Computed values

r²SCAN on r²SCAN+rVV10 geometries gives reacted B2H6 (split into B2H3 (on Pt) and 3 × H (on Pt)) on bare Pt(111) surface (0.94 nm⁻² coverage) (remark: other products may be lower) a work function with the adsorbate present of 5.42 eV.